First-principles data

crystal, symmetry, case, theory, calculated direct band gap [eV]
PN₂F₅, #1, P = 3 GPa, DD-r²SCANH, 14.49